- Ta6CrRu5 (space group Cmmm, orthorhombic): r2SCAN states at the Fermi level 0.87 per eV per atom
- CaAuBi (space group P63mc, hexagonal): r²SCAN+rVV10 states at the Fermi level 0.046 per eV per atom